RPBE//rev-vdW-DF2 gives O-precovered Mo(110) (8.0 × 10¹⁴ O cm⁻²): H2* → 2 H* (A = 1.12 nm²) (remark: getting through the layer probably has a higher barrier; it binds differently on the clean surface) an ETS(covered) − ETS(clean), both relative to the gas phase of 0.27 eV.

transition-state theory on RPBE//r2SCAN+rVV10 predicts that the etch step (*Si)2(*SiH)SiH + MeOH(g) → (*Si)2(*SiH)Si(OCH3) + H2(g) (MeOH replacing H) on Si(100)-(2×1), with one H on each dimer atom (1.18 nm² cell) (remark: r2SCAN+rVV10 missed its lab check on barriers) has a base-10 logarithm of the forward rate per unoccupied site in s⁻¹, from the gas at 1 Torr, 25 °C of -27.5, a base-10 logarithm of the forward rate per unoccupied site in s⁻¹, from the gas at 1 Torr, 250 °C of -15.0 and a base-10 logarithm of the forward rate per unoccupied site in s⁻¹, from the gas at 1 Torr, 600 °C of -8.2.

LAK on r2SCAN geometries gives an O atom (bonded to 3 In; 3.78 Å from the defect) at an O vacancy holding one H (charge -1; as H on metal; the missing O was bonded to 4 In; nearest metals In at 2.2 Å, In at 2.2 Å, In at 2.2 Å, In at 2.3 Å and In at 3.6 Å) in a-In–Ga–Zn–O with cation ratio In:Ga:Zn = 10:1:1 (remark: such values missed their lab check; a learned potential made the glass; it may ionize in a larger cell; metals trap two of the electrons, and in HSE06 such forms are almost never as stable as charge +1) a ¹⁷O quadrupole coupling constant (C_Q) of 3.95 MHz.

transition-state theory on rev-vdW-DF2//r2SCAN+rVV10 predicts that (cyclopentadienyl)tris(dimethylamido)hafnium adsorbed on a full inhibitor layer of hexanethiol (bound by HexSH → C6H13S* + ½ H2; 6.1 per nm²), less one molecule per cell, on bare W(110) (1.48 nm² cell, gas at 10 Pa) (remark: not checked against measurements; the reference layer relaxed to a lower form; with estimated vibrations) has a log10(equilibrium coverage) of the molecularly adsorbed species at 250 °C, as a fraction of sites and with reactions neglected of -9.5.

r2SCAN+rVV10 predicts that a rearranged form of amorphous InGaZnO4 with OH, after adsorbing 6.9 HCl per nm² (1.16 nm² cell) (remark: a rebuilt layer, which a real surface needn't reach; from a provisional projection; one patch of a glass that a learned potential made) has a mean H-O ICOHP for added hydrogen bonded to 1 O of -8.90 eV and a mean ICOBI per H–O bond, added H with 1 O neighbours of 0.72.

PBEsol Born charges predicts that the cell's unreacted O-H bonds (3, held in place) around the step O-H* + SiPh(OMe)3 → O-SiPh(OMe)2* + MeOH on α-cristobalite SiO2(101) surface with 4.9 single silanol groups per nm² (simulation cell of 1.6 nm²) (remark: not checked against measurements; the product may have lower forms; rough, from few k-points) has a total IR intensity of their stretching modes after the reaction step (electric field normal to the surface) of 29 km/mol.

HSE06 gives Zr hopping between interstitial positions in anatase (TiO2) (path: the lowest for long-range travel, charge +4) (remark: not checked against measurements) a migration energy of 2.13 eV, a ΔVm (> 0 if the migration barrier rises under compression) of -3.0 Å^3, a strain derivative of the migration barrier for biaxial strain in the (001) plane (tensile positive) of 21 meV/%, a min. dE_m/dε over orientations (uniaxial stress ∥ [100], tensile ε > 0) of -116 meV/% and a largest (most positive) strain coefficient of the migration energy among orientations, under uniaxial tension along [100] of 133 meV/%.

DD-RSH-CAM predicts that interstitial N in polar orthorhombic HfO2 (Pca21, No. 29) (remark: a lower state may be missing; a charge may not be stable; this method missed its lab check) has a triple donor level (+3/+2) above Ev of 2.17 eV, a triple donor level (+3/+2) below Ec of 4.93 eV, a double donor level (+2/+1) above Ev of 2.22 eV and a double donor level (+2/+1) below Ec of 4.88 eV.